First-principles data

B for Si in plane 1 (site 1, with 3 Ti and 3 Si as neighbours) at a contact of amorphous Ti0.50Si0.50 on Si, sample 11 was studied in DFT (r2SCAN), where its volume added by the dopant equals -21.3 Å³, its energy left once the dopant is taken out equals 0.00060 eV and its volume change left once the dopant is taken out, in size equals 0.025 Å³.
Within DFT (r2SCAN), substitutional B on Ge site 3 of plane 3, with 2 Ge and 2 Si nearest neighbors, in sample 3 of an amorphous Ti0.50(Si,Ge)0.50 contact to Si0.5Ge0.5 is found to have a volume added by the dopant of -16.3 Å³, an energy left once the dopant is taken out of 0.0026 eV and a volume change left once the dopant is taken out, in size of 1.1 Å³.